Computed values

formula	space group	case	experiment	functional	remark	result
Ta$_{4}$Al$_{2}$CN	P$\bar{3}$m1	-	-	r²SCAN+SOC	-	density of states within about 0.2 eV of the Fermi energy 0.262 states/eV per atom
ZrGe$_{2}$N$_{4}$	I$\bar{4}$2d	-	-	DFT-r2SCAN	-	CBM effective mass 0.72 m_0
Ga$_{4}$As$_{3}$Sb	P1	Fe at the Ga position (site 8 of 8), 1 in 16	GaAs0.75Sb0.25 (alloy, F-43m): band gap = 1.08 eV (film, 300 K, photoemission)	DFT-HSE06	doubtful: the cell isn't fully relaxed	calculated largest E$_{g}$ near the Fermi energy 0.288 eV; calculated HOMO-LUMO energy gap ΔE$_{HL}$ 0.000 eV; net μ$_{spin}$ per cell 3.5 μB; maximum local spin moment 3.501 μB
HfFePd$_{6}$	P6$_{3}$/mmc	neutral Pd vacancy defect (site 2 of 2), 32-atom cell	-	DFT-r2SCAN	-	density of states within about 0.4 eV of the Fermi energy 0.445 states/eV per atom; DOS spin polarization near E$_{F}$ -26.03 %; net μ$_{spin}$ per cell 16.83 μB; maximum local spin moment 3.678 μB
TiZn$_{3}$	-	film, in (0001) orientation,, about 8 Å thick	-	DFT-PBEsol	-	density of states within about 0.2 eV of the Fermi energy 0.875 states/eV per atom
Sr$_{2}$ZrAlO$_{6}$	Fm$\bar{3}$m	-	-	DFT-PBEsol	-	density of states within about 0.4 eV of the Fermi energy 0.487 states/eV per atom
CoSO4	Pnma	N substituting for O (3-fold site), 1 in 32	-	DFT-r2SCAN	not the ground state	substitution energy 4.17 eV
Li3Ba2TaN4	C2/c	(001) surface, 9.6 Å film	-	BEEF-vdW	doubtful: it includes the strain energy of another functional's geometry	surface formation energy 0.80 J/m²
KGdS$_{2}$ (11$\bar{2}$0) surface	R$\bar{3}$m	6.1 Å film	-	DFT-r2SCAN	-	magnetization M 1.75 μB per atom
CuInTe2	R3m	neutral Te vacancy (next to 3 Cu and 1 In), 28-atom cell, from the pure elements	-	DFT-r2SCAN	-	energy of formation 1.37 eV
Sc$_{5}$AsSe$_{4}$	Immm	-	-	DFT-r2SCAN	-	formation energy from the elements -1.81 eV/atom
Pt$_{6}$Ni$_{5}$Al (100) surface	C2/m	6.5 Å film	-	PBEsol+SOC	-	surface formation energy 1.95 J/m²